Li on Ga's site next to Li on Ga's site in beta-Ga2O3 in C2/m (charge -1, spin 1/2, on the Ga site with 4 O at a mean 1.84 Å and the Ga site with 4 O at a mean 1.84 Å, about C2 symmetry, nucleus: Li with 4 O at 1.87 to 2.10 Å, part of the defect, 1.91 Å from the atom with the most spin, mean of 2 alike) was studied in HSE06 (remark: the sign means little, as η is near 1), where its C<sub>Q</sub>(⁷Li) equals -0.24 MHz and its EFG asymmetry parameter η equals 0.92.